With harmonic transition-state theory on RPBE//rev-vdW-DF2, we obtain for the reaction Ru(CH2CHCH2)2(cod)* → Ru(cyclo[CCH2CH2CHCHCH2CH2CH])(CH2CHCH2)2* + H* on Ru(0001) (cod: 1,5-cyclooctadiene) (remark: it probably has a faster way to split) a log10 of the backward rate constant in s⁻¹ (300 °C, per site at unit coverages) of -6.3 and a log10 of the reaction probability per collision from the gas (300 °C) of -17.5.
Calculations on the reaction MoOCl4* + SiCl3* → MoOCl3* + SiCl4* on Si-terminated tetragonal MoSi2(112) with harmonic transition-state theory on r²SCAN+rVV10//rev-vdW-DF2 (remark: the same calculation in rev-vdW-DF2 missed its lab check on barriers; a lower path, on which other bonds change too, may exist; a much lower path may exist; further bonds break past the saddle) yield a log10 of the backward rate constant in s⁻¹ (300 °C, per site at unit coverages) of -6.8.